* α-cristobalite SiO2(101) surface with 4.9 single silanol groups per nm², band of the C-C stretch of CH3 bonded to C (mixed with the torsion of OH bonded to Si; the lower in wavenumber of 2 such; one mode per cell) at the reacting site after the step O-HfCl3* + tBuOH → O-HfCl2(OtBu)* + HCl (earlier: HfCl4 binds at O-H and loses Cl as HCl), 1.6 nm² cell: rev-vdW-DF2 (remark: such values missed their lab check in r2SCAN+rVV10; the product may have lower forms) ω_harm 760 cm⁻¹